## α-cristobalite SiO2(101) with 4.9 single silanols per nm², adsorbed product of the step O-Zr(C5H5)(NMe2)2* + O3 → O-Zr(C5H5)(NMe2)(NMeCH2-OOOH)* (earlier: ZrCp(NMe2)3 binds at O-H and loses NMe2 as HNMe2), coverage 0.61 per nm²
r2SCAN on r2SCAN+rVV10 geometries results
remark: the product may have lower forms
change in the vacuum energy level from the adsorbate-free to the adsorbate-covered surface: -0.63 eV